reaction Ti(N(CH3)2)3(Cp)* + H* → Ti(N(CH3)2)3* + CpH* on N/Ti-terminated TiN(100) by rev-vdW-DF2 (remark: this method missed its lab check; the path may rise further; a lower path, on which other bonds change too, may exist; only an estimate, as no saddle converged) → reaction barrier referenced to the separately adsorbed reactants 1.78 eV
*TiHF3 → *TiF3 + *H on Al3Ti(110) (Al-terminated) by harmonic transition-state theory on optB88-vdW//rev-vdW-DF2 (remark: the same calculation in rev-vdW-DF2 missed its lab check on barriers) → 200 °C forward rate constant, log10(k/s⁻¹) 4.7, 300 °C forward rate constant, log10(k/s⁻¹) 6.3, 400 °C forward rate constant, log10(k/s⁻¹) 7.4, lg(k_rev/s⁻¹) at 300 °C, site-normalised, unit coverages 10.6
free-standing (100) slab of antipolar orthorhombic (Pbca) ZrO2 with 6 cation layers, Miller indices referred to a 10.1 × 5.3 × 5.1 Å cell, under -3% biaxial strain, clean surfaces by r2SCAN+rVV10 (remark: not checked against measurements; the k-mesh can miss a band edge) → ionisation energy I (mean of top and bottom faces) 7.67 eV, electron affinity χ (two-surface average) 3.74 eV, calculated band-gap energy (counting any surface states) 3.94 eV
OH-terminated α-cristobalite SiO2(101) bearing 4.9 single Si–OH groups per square nanometer, C atom (in C2H6ClSi; bonded to 3 H and Si; one of 2 alike) of the adsorbed product of the step O-H* + SiMe3Cl → O-SiMe2Cl* + CH4, surface coverage 0.61 nm⁻² by PBEsol ΔSCF on r2SCAN+rVV10 geometries (remark: its lab check passed, but had no case like this; the product may have lower forms) → C 1s XPS binding energy referred to the vacuum level of the surface before adsorption and calibrated to a single measured peak 290.04 eV
gaseous HfCl3(O2CH), name: trichloro(formato)hafnium by PBE0-D3(BJ)//ωB97X-D3(BJ) (remark: not checked against measurements) → IP_vert 11.12 eV, adiabatic ionization energy 10.41 eV, vertical electron affinity EA_v 0.69 eV, adiabatic EA 0.97 eV, vertical electron detachment energy of the anion 2.49 eV
gaseous benzaldehyde, C atom (bonded to H, O and C), isolated molecule by HSE06 ΔSCF on r2SCAN+rVV10 geometries → C 1s CEBE (vs. vacuum, calibrated to one measured line) 293.25 eV, C 1s binding energy shift relative to C bonded to 4 H in gas-phase CH4 2.41 eV
non-crystalline Al2O3, reaction Al-O + HCl → Al-Cl + H-O of one molecule with one Al-O bond, one bond chosen as representative, 1.79 Å long, coordination 4 O at the attacked Al and 3 Al at the leaving O, angles to the bond at that O 125° and 134° by r2SCAN on r2SCAN+rVV10 geometries (remark: the same calculation in r2SCAN+rVV10 missed its lab check on reaction energies; a learned potential made the glass; other bonds change too; the search is unsure in glasses with a metal; the molecule falls apart with no barrier) → reaction energy relative to the gas-phase molecule and the pristine glass (negative = exothermic) 2.50 eV
the reaction SiH3F* → SiH2F* + H* on Ru/Si-terminated CsCl-type RuSi(110) by rev-vdW-DF2 (remark: this method missed its lab check; it probably has a faster way to split) → forward barrier Ea,fwd, referenced to the adsorbed reactant 0.37 eV, transition-state energy relative to the gas-phase reactant -1.30 eV
TMGa on the bare MgO(100) surface, molecular adsorption, coverage 0.71 nm⁻² by RPBE-D3//r2SCAN+rVV10 (remark: not checked against measurements) → adsorption energy, defined as E(adsorbate/surface) − E(surface) − E(free adsorbate) -1.38 eV
cubic BAs (F-43m), Mo on B's site, charge +1, 2 unpaired electrons, no free-carrier scattering, 1e20 defects/cm³ by r2SCAN + T-matrix and Boltzmann transport (remark: this method missed its lab check on dopants that give free carriers; leaves out scattering by the defect's spin or reorientation) → thermal conductivity (lattice part, 200 K) 147 W/(m·K), thermal conductivity (lattice part, 400 K) 99.9 W/(m·K), thermal conductivity (lattice part, 600 K) 81.4 W/(m·K)
interstitial N at the coincidence interface of NiAl(110) with two sheets of graphene, most stable interstitial site, one solute atom per 1.04 nm², matched at 9:20 surface cells, rotated by 30°, graphene strained by 0.8% and -1.2% by r2SCAN+rVV10 (remark: not checked against measurements; an idealized interface, with no sites tried inside the graphene) → energy change on segregation from an interstitial site in bulk NiAl (negative if energetically favourable) -1.82 eV
pristine Rh(111), ordered monolayer of the thiol C8H18S (R-SH → RS* + ½ H2, R = octyl), grafting density 5.36 molecules/nm², 1 per simulation cell by rev-vdW-DF2 (remark: this kind of calculation missed its lab check) → height of the monolayer's topmost atom above that of the uncoated surface, excluding hydrogen atoms 12.2 angstrom
yttrium aluminum garnet (Y3Al5O12), Zn-on-Y substitution (ZnY) by r2SCAN with HSE06 band edges + a polaron self-interaction correction (remark: such peaks were too low in GaN; this method missed its lab check on levels) → emission maximum assuming radiative electron capture by a center of charge 0 3.27 eV
gaseous Si2I6, from the crystal with space group R-3, 1 formula unit per primitive cell by rev-vdW-DF2 → permanent dipole moment 0.00 D, lowest harmonic vibrational wavenumber 16 cm-1, average silicon–iodine bond length 2.456 angstrom, mean Si-Si bond length 2.355 Å
TiO2 (anatase, 8 f.u.) with Ti partially replaced by 1 Al and 1 Ta, most stable of the configurations tested, unstressed P-42m structure, axes as in ideal anatase with a ≤ b, single-domain constant-strain values at 0 K by r2SCAN+rVV10 with PBEsol's Born charges and ε∞ (remark: this method missed its lab check) → isotropic average of the static dielectric tensor 36.4, a-axis static dielectric constant 43.1, static relative permittivity along the b axis 43.1, static k value in the c direction 22.9
clean Si(001)-(2×1), reaction AsH3(g) → AsH2* + H* (dissociative adsorption; AsH2 goes to the Si atom and H to the Ge atom) at neighbouring atoms of two dimers in one row (bare Si and bare Ge), A = 2.36 nm² per surface cell by r2SCAN+rVV10 (remark: not checked against measurements; a state with two lone dangling bonds may have a lower, spin-polarized form) → energy of reaction, from isolated reactants to product -1.95 eV
Zn(C2H5)F* fragmentation step giving ZnF* + C2H5* on an Ru(0001) slab by r2SCAN+rVV10//rev-vdW-DF2 (remark: the same calculation in rev-vdW-DF2 missed its lab check; the saddle is mainly another motion than the bond's breaking) → forward barrier Ea,fwd, referenced to the adsorbed reactant 0.13 eV, transition-state energy relative to the gas-phase reactant -1.74 eV
Si-terminated HfSi(210) slab with SiCl4 adsorbed (bulk axes b < c < a) by optB88-vdW//rev-vdW-DF2 (remark: the same calculation in rev-vdW-DF2 missed its lab check) → energy of adsorption (negative = exothermic) -0.73 eV, formation energy referenced to gas-phase HCl, SiH4 and H2 -3.99 eV
Cl atom loss from gaseous HfFCl3 to form HfFCl2 by PBE0-D3(BJ)//ωB97X-D3(BJ) (remark: not checked against measurements) → BDE at 0 K 5.19 eV
MoHCp2 adsorbed on Si-terminated Mo3Si(110) by rev-vdW-DF2 → minimum adsorbate–surface Mo–Si distance 2.65 angstrom, shortest adsorbate-surface Mo-Mo bond length 3.36 angstrom, minimum adsorbate–surface H–Mo distance 2.00 angstrom, longest Mo–C bond in the adsorbed species 2.35 angstrom, longest C-C bond length in the adsorbate 1.44 angstrom, Mo–H bond distance in the adsorbate 1.82 angstrom
amorphous In-Ga-Zn oxide (In:Ga:Zn = 1:1:4), O atom (bonded to 4 Zn; to 1 In and 3 Zn without the defect; 3.55 Å from the defect) at an O vacancy holding one H (charge +1; as H on metal; the missing O was bonded to 4 Zn; nearest metals Zn at 2.0 Å, Zn at 2.0 Å, Zn at 2.0 Å, Zn at 3.0 Å and Zn at 3.4 Å) by HSE06 on r2SCAN geometries (remark: such values missed their lab check; a learned potential made the glass) → ¹⁷O NMR quadrupolar coupling parameter C_Q -1.51 MHz
single H2 molecule in an interstitial position in amorphous InGaZnO4 cooled from the melt at 270 K/ps by HISS (remark: a learned potential made the glass; not checked against measurements) → H2 migration barrier standard deviation (lowest single hop per site, over sites next to voids, defect charge 0) 0.50 eV, standard deviation across sites next to voids of the minimum single-hop activation energy for H2 → M–H + OH (q = 0) 0.17 eV
tetragonal (P42/nmc) ZrO2 with Ge on 6.25% of the cation sites, stress-free, one quasi-random Zr30Ge2O64 cell by r2SCAN (remark: not checked against measurements) → mean high-frequency relative permittivity 5.01
polar orthorhombic ZrO2 (space group 29) with cation-site Mg at 3.12% and compensating O vacancies on 1.56% of the O sublattice, epitaxially strained to the (111) plane of the polar phase at 0% biaxial strain, in its own lowest-energy orientation, single Zr31MgO63 SQS by HSE06 on r2SCAN+rVV10 geometries (remark: not checked against measurements) → energy relative to the polar orthorhombic Pca2_1 film 0.0 meV per formula unit
gas-phase reaction Si(NHMe)(NMe2)3 → SiH(NMe2)3 + HN=CH2 by r2SCAN-D4//PBE0-D3(BJ) (remark: not checked against measurements) → enthalpy of activation, ΔH‡, at T = 298 K for one step 311.9 kJ mol⁻¹
the aqueous cleavage of the Si-Sb bond of SiH2(OH)-SbH2 (a cluster model of antimony-doped silicon) by F⁻, 3 further explicit waters, etchant at 1 mol/L, associative path by PBE0-D3(BJ)/SMD//B3LYP-D4 (remark: this method missed its lab check) → G(reactant complex) − G(separated reactants) at 25 °C 17.2 kJ mol⁻¹, Gibbs free energy change at 25 °C from the separated reactants to transition state 1 (Si-F bond-forming step) 46.7 kJ mol⁻¹, ΔG(INT1, adduct) at 25 °C relative to separated reactants 19.9 kJ mol⁻¹, Gibbs energy of the Si–Sb cleavage transition state (TS2) at 25 °C measured from the reactants at infinite separation 33.6 kJ mol⁻¹, Gibbs energy of the 2nd intermediate with respect to the infinitely separated reactants at 25 °C (bond ruptured, new group attached to the centre) 13.2 kJ mol⁻¹, Gibbs free energy of TS3 (H transfer) relative to the separated reactants at 25 °C 25.3 kJ mol⁻¹
WO2Cl2* + SiH3* → WO2Cl* + SiH3Cl* on W(110) by harmonic transition-state theory on RPBE//rev-vdW-DF2 → lg(k_rev/s⁻¹) at 300 °C, site-normalised, unit coverages 2.3
single Ni adatom on a free-standing pristine 1H-MoTe2 monolayer by r2SCAN+rVV10 (remark: this method missed its lab check) → binding energy at the global-minimum site with respect to the free atom, positive if bound 3.95 eV, saddle-point energy for permeation relative to the free atom -3.62 eV, energy at the most stable site relative to bulk Ni 0.90 eV, energy of the penetration transition state referenced to bulk Ni 1.23 eV
gaseous Ga(SiH3)2⁺, cation of: bis(silyl)gallium by ωB97M-V//ωB97X-D3(BJ) → ground-state multiplicity 1
wurtzite-type GaN with scandium substituted on 45.8% of the cation sites, fully relaxed, single Ga26Sc22N48 SQS by r2SCAN (remark: not checked against measurements) → basal-plane static dielectric constant at fixed strain 11.03, static dielectric constant parallel to c at constant strain, ε∥^S 14.30
gas-phase DEA reaction SnOCl2 + e⁻ → SnCl2⁻ + O by r2SCAN-D4//ωB97X-D3(BJ) (remark: not checked against measurements) → Eth (thermochemical, 0 K) 0.79 eV
Si-terminated IrSi(011) slab with W substituted at one Si site 1.5 Å below the surface, unit cell with b < a < c by rev-vdW-DF2 (remark: this method missed its lab check on pure metals; a whole plane shifted sideways, so it may depend on the slab's size; reference state: a whole plane shifted sideways, so it may depend on the slab's size) → energy change on moving the impurity to this site from an equivalent site 4.5 Å below the surface -0.04 eV